Computed values

pristine wurtzite ZnO(10-10), surface Zn atom (bonded to 3 O, and to N of the adsorbate; level with the adsorbate-free surface's top heavy atom; one of 2 alike) beside the adsorbed product of the step ZrCp(NMe2)3 → Zr(C5H5)(NMe2)2* + NMe2*, coverage 0.75 per nm² by PBEsol ΔSCF on r2SCAN+rVV10 geometries (remark: its lab check passed, but had no case like this; the product may have lower forms) → binding energy offset of the zinc 2p3/2 photoemission peak from the substrate's own peak 0.59 eV